* c-BN, copper atom occupying a boron lattice site, charge 0, spin 1, about C2v symmetry, nucleus: N with 4 B at 1.55 to 1.57 Å, 4.02 Å from the atom with the most spin, mean of 4 alike: HSE06 hybrid DFT net p-electron spin within the atom's projector augmented-wave sphere 0.018 electrons
* θ-Al2O3, silicon–nitrogen defect pair (Si_Al–N_O), charge +1, spin 1/2, on the Al site with 4 O at a mean 1.77 Å and the O site with 3 Al at a mean 1.79 Å, about C1 symmetry, nucleus: O with 3 Al at 1.76 to 1.86 Å, 2.89 Å from the atom with the most spin: HSE06 hybrid DFT net p-electron spin within the atom's projector augmented-wave sphere 0.018 electrons
* ordered Hf0.5Zr0.5O2 (Pc, monoclinic), cobalt atom occupying a hafnium lattice site, polar orthorhombic phase, Hf and Zr in alternate (001) planes, charge +1, spin 1, about C1 symmetry, nucleus: O with 2 Hf at 2.01 to 2.23 Å and 1 Zr at 2.16 Å, 4.01 Å from the atom with the most spin: HSE06 hybrid DFT (remark: a lower, rearranged state exists; the ground state is unsure) net p-electron spin within the atom's projector augmented-wave sphere 0.035 electrons
* HfSiO4 (I41/amd), Al on Si's site next to Ti on Hf's site, charge +1, spin 1, about C1 symmetry, nucleus: O with 1 Si at 1.62 Å and 2 Hf at 2.11 to 2.35 Å, 2.71 Å from the atom with the most spin: HSE06 hybrid DFT net p-electron spin within the atom's projector augmented-wave sphere 0.040 electrons